According to r2SCAN+U+rVV10, CsFeI3 (space group C2/c) has a Cs 5p electron count per atom (filled states) of 6.0, a VBM-referenced center of mass of the occupied Cs 5p partial DOS of -7.61 eV, a Fe 3d electron count per atom (filled states) of 6.3, a VBM-referenced center of mass of the occupied Fe 3d partial DOS of -3.91 eV, an I 5p electron count per atom (filled states) of 5.6 and a VBM-referenced center of mass of the occupied I 5p partial DOS of -1.53 eV. At the HSE06 level, Mn2I3Cl (space group C2/m) shows a computed minimum direct band gap of 3.44 eV and a computed band gap including spin-orbit coupling of 3.34 eV. According to r2SCAN, BaMgGaSn2 (space group I-4m2) has a real relative permittivity (n² − k²) at 633 nm of 5.6 and an imaginary dielectric function ε2(633 nm) of 30. According to r2SCAN shifted to the HSE06 gap, Na3TcN3 (space group P21/c) has a n∞ of 2.24, a clamped-ion dielectric permittivity ε(∞) of 5.02, a 589 nm refractive index of 2.40, a Δn(λ → ∞) of 0.437, a birefringence (λ = 589 nm) of 0.581 and a threshold energy for direct absorption of 1 per micrometer of 2.61 eV. At the r2SCAN level, La2GaSi3 (space group Pmm2) shows a mass density of 5.41 g cm⁻³. According to r2SCAN, Pr3NS3 (space group Pnma) has an effective mass of electrons along the crystallographic b axis of 0.34 m₀, a c-axis electron effective mass of 0.79 m₀ and an electron mass parallel to the a-axis of 0.88 m₀. At the r2SCAN+rVV10 shifted to the HSE06 gap level, SbP3Se9 (space group Cc) shows a n∞ of 2.84, a clamped-ion dielectric permittivity ε(∞) of 8.05, a 589 nm refractive index of 3.48, a Δn(λ → ∞) of 0.323, a birefringence (λ = 589 nm) of 0.488 and a threshold energy for direct absorption of 1 per micrometer of 1.92 eV. At the HSE06 level, Ba3CeTh2P6 (space group C2/m) shows a computed minimum direct band gap of 1.06 eV, a computed band gap including spin-orbit coupling of 0.82 eV and a computed direct band gap with SOC of 0.92 eV. According to r2SCAN+U+rVV10 shifted to the HSE06 gap, CsCoRuCl6 (space group C2) has a n∞ of 1.81, a clamped-ion dielectric permittivity ε(∞) of 3.29, a 589 nm refractive index of 1.90, a Δn(λ → ∞) of 0.067, a birefringence (λ = 589 nm) of 0.119 and a threshold energy for direct absorption of 1 per micrometer of 2.24 eV. According to HSE06, Ca3Al2TiO8 (space group P21) has a computed minimum direct band gap of 4.79 eV and a computed band gap including spin-orbit coupling of 4.79 eV. According to r2SCAN, TiWB (space group Cmcm) has a heat of formation of -0.6 eV atom⁻¹. At the r2SCAN+U+rVV10 level, CoSn2Br6 (space group C2/c) shows a cobalt electric field gradient (Vzz) of -1.80 ×10²¹ V/m², an electric field gradient asymmetry η at the cobalt nucleus of 0.59, a magnitude of the Co quadrupole coupling constant of 18.3 MHz, a Co NQR frequency ν_NQR (highest line) of 3.77 MHz, a tin electric field gradient (Vzz) of -8.61 ×10²¹ V/m² and an electric field gradient asymmetry η at the tin nucleus of 0.08. According to r2SCAN, La2Pd4Sn3Sb (space group P-4m2) has a Sb 5p electron count per atom (filled states) of 3.4 and a normalized first moment of the occupied Sb 5p projected density of states about EF of -3.69 eV. According to r2SCAN, Hf2Cr3Co (space group C2/m) has a B0 of 117 GPa. According to r2SCAN, Y3Cu8Al3 (space group Immm) has a Bader volume averaged over Y sites of 15.2 Å³, a Bader volume averaged over Cu sites of 18.2 Å³ and a Bader volume averaged over Al sites of 12.2 Å³. At the r2SCAN+rVV10 shifted to the HSE06 gap level, C12H25NO5 (space group P1) shows a threshold energy for direct absorption of 1 per micrometer of 6.69 eV, a computed offset of the absorption onset above the band gap of 0.18 eV, a threshold energy for direct absorption of 10 per micrometer of 6.73 eV, an optical absorption coefficient for vertical transitions at a wavelength of 589 nm of 0.00 per μm and a η_max of an ideal 0.5 μm thick solar cell (direct transitions only) of 0.0 %. At the r2SCAN level, YRuIrP2 (space group I-4m2) shows a 11 component of the elastic stiffness tensor in Voigt notation of 339 GPa, a 12 component of the elastic stiffness tensor in Voigt notation of 148 GPa, a 13 component of the elastic stiffness tensor in Voigt notation of 114 GPa, a 33 component of the elastic stiffness tensor in Voigt notation of 300 GPa, a 44 component of the elastic stiffness tensor in Voigt notation of 88.9 GPa and a 66 component of the elastic stiffness tensor in Voigt notation of 154 GPa. At the r2SCAN level, Rb3NaHg2H8 (space group P-3m1) shows a Rb 4p electron count per atom (filled states) of 6.0, a VBM-referenced center of mass of the occupied Rb 4p partial DOS of -10.16 eV, a Hg 5d electron count per atom (filled states) of 9.9, a VBM-referenced center of mass of the occupied Hg 5d partial DOS of -5.73 eV, a H 1s electron count per atom (filled states) of 1.5 and a VBM-referenced center of mass of the occupied H 1s partial DOS of -1.69 eV. At the r2SCAN level, Sc3ZrAs4 (space group Cmmm) shows a modulus of rigidity of 67.2 GPa, a Young's modulus (Y) of 165 GPa, a ν of 0.23, a mass density of 5.35 g cm⁻³, a bulk modulus (K) of 100 GPa and a universal elastic anisotropy (AU) of 0.47. According to r2SCAN, AgCu2F8 (space group I222) has a Bader volume averaged over Ag sites of 14.6 Å³, a Bader volume averaged over Cu sites of 8.5 Å³ and a Bader volume averaged over F sites of 13.6 Å³. At the r2SCAN level, LiRh2Ge (space group Fm-3m) shows an interband ε2 at 0.5 eV of 16, an interband ε2 at 0.75 eV of 12, an interband ε2 at 1 eV of 13, an interband ε2 at 1.25 eV of 13, an interband ε2 at 1.5 eV of 14 and an interband ε2 at 2 eV of 15. At the r2SCAN+rVV10 shifted to the HSE06 gap level, Rb2HoGaI6 (space group R-3) (remark: 4f levels left out) shows a threshold energy for direct absorption of 1 per micrometer of 3.36 eV, a computed offset of the absorption onset above the band gap of 0.00 eV, a threshold energy for direct absorption of 10 per micrometer of 3.60 eV, an optical absorption coefficient for vertical transitions at a wavelength of 589 nm of 0.00 per μm and a η_max of an ideal 0.5 μm thick solar cell (direct transitions only) of 1.9 %. At the r2SCAN level, LiLaMg11 (space group C2/m) shows an unscreened intraband plasma energy of 3.80 eV, a smallest principal value of unscreened ħω_p of 3.03 eV, a lowest bulk plasmon energy of 10.61 eV, a −ε1/ε2 at 633 nm of 1.2, a solar absorptance at zero transmittance of 24 % and a luminous transmittance of a 10 nm thick film of 24 %. According to r2SCAN shifted to the HSE06 gap, Sr3CuRhO6 (space group C2/c) has a n(589 nm) at 43° from the a axis of 0.75, an index of refraction for b-polarized light (589 nm) of 1.80 and a refractive index (589 nm, 41° from c) of 1.98. According to r2SCAN, TiAu6In2 (space group C2/m) has a Ti 3d electron count per atom (filled states) of 2.8, a normalized first moment of the occupied Ti 3d projected density of states about EF of -2.15 eV, an Au 5d electron count per atom (filled states) of 9.7, a normalized first moment of the occupied Au 5d projected density of states about EF of -4.97 eV, an In 5s electron count per atom (filled states) of 1.3 and a normalized first moment of the occupied In 5s projected density of states about EF of -6.39 eV. At the r2SCAN level, BaCuIn (space group Pnma) shows an optical absorption per unit volume of a small spherical particle in water between 400 and 700 nm of 17 μm²/μm³ and an optical absorption per unit volume of a small spherical particle in water between 700 and 1350 nm of 4.5 μm²/μm³. According to r2SCAN + SOC, Sc4CoCu2Zn (space group R-3m) has a m_orb(Co) for M ∥ c of 0.044 μB and an orbital magnetic moment of cobalt with spins along the a axis of 0.046 μB. At the r2SCAN level, cesium uranate (space group I4/mmm) shows a bandgap (r2SCAN, SOC not included) of 2.06 eV. According to r2SCAN, CsPu(PO4)2 (space group P-3) has a ΔE_hull of 38 meV/atom, a cohesive energy Ec of 5.40 eV atom⁻¹, a mass density of 4.50 g cm⁻³ and an energy of formation including the spin-orbit interaction of -2.642 eV atom⁻¹. At the r2SCAN shifted to the HSE06 gap level, La4MgSi3O13 (space group P63) shows a n∞ of 1.84, a clamped-ion dielectric permittivity ε(∞) of 3.38, a 589 nm refractive index of 1.86, a Δn(λ → ∞) of 0.021, a birefringence (λ = 589 nm) of 0.022 and a V-number of 53. At the r2SCAN level, Co3Ni (space group C2/m) shows a nearest-neighbour Co–Co distance of 2.46 Å and a Co–Ni nearest-neighbor distance of 2.47 Å. According to r2SCAN, SrEuMgWO6 (space group F-43m) has a NV (300 K) of 3.1e+21 cm⁻³ and an energy separation to the next valence band of the same spin of 0.00 eV.